Experimentally, LiLuF4 (I41/a) has a density of 6.19 g/cm³ (scheelite, single crystal).
Q: What does r2SCAN give for scheelite LiLuF4?
A: The crystallographic density Dx is 6.20 g/cm3 and the E_coh per atom is 5.55 eV per atom.

Task: estimate the HSE06 result for rhombohedral MgZrN2 [R-3m, no. 166].
Answer: formation enthalpy -1.48 eV per atom

Q: What does r2SCAN give for Ni20Al3B6 [Fm-3m]?
A: The formation enthalpy is -0.40 eV per atom.

Task: estimate the r2SCAN+rVV10 result for tetragonal Cs2PdBr4F2 [I4/mmm, no. 139].
Answer: calculated band-gap energy 0.52 eV

Task: estimate the r2SCAN+D4 result for MoTe2 [P31m].
Answer: magnetic moment 0.00 Bohr magnetons per atom

Task: estimate the r2SCAN+rVV10 result for tetragonal K2Co(CO3)2 [I-42d, no. 122].
Answer: magnetic moment 0.00 Bohr magnetons per atom

Q: What does r2SCAN+rVV10 give for tetragonal AgBa2IO6 [I4/m, no. 87]?
A: The crystallographic density Dx is 6.71 g/cm3, the decomposition energy ΔEd (compound minus competing phases) is -24 meV per atom and the E_coh per atom is 4.35 eV per atom.

Q: What does r2SCAN give for tetragonal Ba2Sr2Co2Fe2O9 [P4/mmm, no. 123]?
A: The calculated band-gap energy is 0.48 eV.

Task: estimate the r2SCAN+U+rVV10 result for monoclinic (NO2)CoNF4 [P2/m, no. 10].
Answer: largest site-resolved magnetic moment 3.07 μ_B, saturation magnetic polarisation Js 0.00 T and magnetic energy difference ΔE = E_other − EFM (lowest-energy other order) -74 meV per magnetic atom

Q: What does r2SCAN+rVV10 give for monoclinic Ta2MoS6 [Cm, no. 8]?
A: The crystallographic density Dx is 6.33 g/cm3, the decomposition energy ΔEd (compound minus competing phases) is 17 meV per atom, the E_coh per atom is 5.69 eV per atom and the D(EF) is 0.55 per eV per atom.

Q: What does r2SCAN give for rhombohedral Sc4MgAl8 [R3m, no. 160]?
A: The crystallographic density Dx is 2.90 g/cm3, the decomposition energy ΔEd (compound minus competing phases) is 143 meV per atom, the E_coh per atom is 3.93 eV per atom and the D(EF) is 0.60 per eV per atom.

Q: What does rev-vdW-DF2 give for Th2AsP2 [P4/nmm]?
A: The formation enthalpy is -1.32 eV per atom.

Task: estimate the HSE06+D3 result for orthorhombic P2Se2S [Cmc21, no. 36].
Answer: mean atomic volume 24.4 Å³/atom

Task: estimate the r2SCAN+U result for V2O3F [Imma].
Answer: largest site-resolved magnetic moment 1.47 μ_B, saturation magnetic polarisation Js 0.56 T and magnetic energy difference ΔE = E_other − EFM (lowest-energy other order) 12 meV per magnetic atom

Task: estimate the HSE06 result for triclinic MgCdP8 [P-1, no. 2].
Answer: calculated band-gap energy 1.02 eV

Task: estimate the r2SCAN result for orthorhombic ThIrPdPt [Pmmm, no. 47].
Answer: formation enthalpy -0.90 eV per atom